Calculated properties

Task: estimate the DFT-r2SCAN result for Ti migration along the N-terminated Cu(111)/TiN(111) coincidence interface (4:3 coincidence cell, rotation angle 30°, TiN strained by -2.4% and -2.4%) (remark: this method missed its lab check; an idealized interface).
Answer: activation energy for migration of the Ti–vacancy pair on Cu sites along [-101] 1.85 eV and activation energy for migration of the Ti–vacancy pair on Cu sites along [1-21] 1.85 eV